{"formula": "lithium indium diselenide (LiInSe2)", "sg": "R-3m", "xc": "GGA-PBEsol", "volume [Å³ per atom]": 21.1}